Compound	Case	Theory	Remark	Result
amorphous HfO₂ surface bearing 6.7 OH groups per nm²	reaction O-H* + Hf(NMe2)4 → O-Hf(NMe2)3* + HNMe2 (Hf(NMe2)4 = tetrakis(dimethylamido)hafnium) at a full inhibitor layer of butanoic acid (bound by nPrCOOH + OH* → C4H7O2* + H2O; 5.0 per nm²), less one molecule per cell,, A = 1.19 nm², P = 10 Pa	transition-state theory on HSE06-D3(BJ)//r²SCAN+rVV10	not checked against measurements; a surface atom is drawn up, over an unknown barrier; an unconfirmed saddle; one patch of a glass that a learned potential made; the top may be a constrained point on the way into the layer; with estimated vibrations	log10 of the net rate per site in s⁻¹ at 150 °C, for this reaction in the absence of competing ones -12.6; log10 of the net rate per site in s⁻¹ at 250 °C, for this reaction in the absence of competing ones -11.4; log10 of the net rate per site in s⁻¹ at 350 °C, for this reaction in the absence of competing ones -10.5
clean Ru(0001)	reaction [C8H17S]* + Ru(EtCp)2 → EtCp* + [C8H17S]Ru(EtCp) (Ru(EtCp)2 = bis(ethylcyclopentadienyl)ruthenium) at a full inhibitor layer of 1-octanethiol (bound by OctSH → C8H17S* + ½ H2; 5.7 per nm²), A = 1.57 nm², P = 10 Pa	transition-state theory on optB88-vdW//r²SCAN+rVV10	not checked against measurements; an inhibitor lifts off the surface, over an unknown barrier; from a constrained structure, not a true saddle; the final products' energy is unknown; with estimated vibrations	log10 of the net rate per site in s⁻¹ at 150 °C, for this reaction in the absence of competing ones -89.1; log10 of the net rate per site in s⁻¹ at 250 °C, for this reaction in the absence of competing ones -72.4; log10 of the net rate per site in s⁻¹ at 350 °C, for this reaction in the absence of competing ones -61.0
Si₀.₅Ge₀.₅(100) whose mixed Si-Ge dimers bear OH on Si and H on Ge, on alternating sides of the row	reaction O-H* + MoCl5 → O-MoCl4* + HCl, A = 1.22 nm², P = 10 Pa	transition-state theory on r²SCAN+rVV10	this method missed its lab check on sticking probabilities; one random arrangement of the alloy	log10 of the net rate per site in s⁻¹ at 150 °C, for this reaction in the absence of competing ones 4.2; log10 of the net rate per site in s⁻¹ at 250 °C, for this reaction in the absence of competing ones 4.1; log10 of the net rate per site in s⁻¹ at 350 °C, for this reaction in the absence of competing ones 4.1; log10 of the net rate per site in s⁻¹ at 450 °C, for this reaction in the absence of competing ones 4.1
methylated amorphous SiO₂ with 2.8 × 10¹⁴ Si-CH₃/cm² and 1.4 × 10¹⁴ OH/cm² (SiOCH model)	reaction O-H* + Ir(acac)3 → O-Ir(acac)2* + Hacac (Ir(acac)3 = tris(acetylacetonato)iridium) at a full inhibitor layer of (dimethylamino)trimethylsilane (bound by SiMe3(NMe2) + H* → SiC3H9* + C2H7N; 0.7 per nm²), A = 1.45 nm², P = 10 Pa	transition-state theory on rev-vdW-DF2//r²SCAN+rVV10	not checked against measurements; crowded by its periodic images; one patch of a glass that a learned potential made; the slab may have a lower form; with estimated vibrations	log10 of the net rate per site in s⁻¹ at 150 °C, for this reaction in the absence of competing ones -26.1; log10 of the net rate per site in s⁻¹ at 250 °C, for this reaction in the absence of competing ones -21.2; log10 of the net rate per site in s⁻¹ at 350 °C, for this reaction in the absence of competing ones -18.4
clean W(110)	reaction Si2Cl6 → Si2Cl5* + Cl* at a full inhibitor layer of butanethiol (bound by BuSH → C4H9S* + ½ H2; 6.1 per nm²), A = 1.48 nm², P = 10 Pa	transition-state theory on optB88-vdW//r²SCAN+rVV10	not checked against measurements; from a constrained structure, not a true saddle; the final products' energy is unknown; the inhibitors move aside, over an unknown barrier; with estimated vibrations	log10 of the net rate per site in s⁻¹ at 250 °C, for this reaction in the absence of competing ones -66.5; log10 of the net rate per site in s⁻¹ at 400 °C, for this reaction in the absence of competing ones -51.8; log10 of the net rate per site in s⁻¹ at 550 °C, for this reaction in the absence of competing ones -42.5
bare Co(0001)	reaction HfCp2Cl2 → C10H9Cl2Hf* + H* (by C-H scission; HfCp2Cl2 = dichlorobis(cyclopentadienyl)hafnium), 0.84 nm² cell, gas at 10 Pa	transition-state theory on optB88-vdW//r²SCAN+rVV10	r2SCAN+rVV10 missed its lab check on sticking probabilities; assumes that the H is carried off; crowded by its periodic images; the adsorbed molecule has a nearly broken bond; with estimated vibrations	log10 of the net rate per site in s⁻¹ at 150 °C, for this reaction in the absence of competing ones 2.4; log10 of the net rate per site in s⁻¹ at 250 °C, for this reaction in the absence of competing ones 3.8; log10 of the net rate per site in s⁻¹ at 350 °C, for this reaction in the absence of competing ones 3.9; log10 of the net rate per site in s⁻¹ at 450 °C, for this reaction in the absence of competing ones 3.4
bare TiN(100)	reaction C4H10O3P* + H2O → BuPO3H2 + OH* at a full inhibitor layer of butylphosphonic acid (bound by BuPO3H2 → PC4H10O3* + ½ H2; 5.6 per nm²), 1.78 nm² cell, gas at 10 Pa	transition-state theory on optB88-vdW//r²SCAN+rVV10	r2SCAN+rVV10 missed its lab check on layers' densities and losses; a higher saddle may lie on the way; its electronic state is in doubt	log10 of the net rate per site in s⁻¹ at 150 °C, for this reaction in the absence of competing ones -18.4; log10 of the net rate per site in s⁻¹ at 250 °C, for this reaction in the absence of competing ones -14.7; log10 of the net rate per site in s⁻¹ at 350 °C, for this reaction in the absence of competing ones -12.1; log10 of the net rate per site in s⁻¹ at 450 °C, for this reaction in the absence of competing ones -10.2
bare TiC(100) slab	reaction RuCp2 → C10H9Ru* + H* (by C-H scission; RuCp2 = bis(cyclopentadienyl)ruthenium), A = 1.21 nm², P = 10 Pa	transition-state theory on optB88-vdW//r²SCAN+rVV10	r2SCAN+rVV10 missed its lab check on sticking probabilities; the product can fall back, so it assumes a further step that takes 1 s	log10 of the net rate per site in s⁻¹ at 150 °C, for this reaction in the absence of competing ones -2.5; log10 of the net rate per site in s⁻¹ at 250 °C, for this reaction in the absence of competing ones -2.0; log10 of the net rate per site in s⁻¹ at 350 °C, for this reaction in the absence of competing ones -2.8; log10 of the net rate per site in s⁻¹ at 450 °C, for this reaction in the absence of competing ones -4.2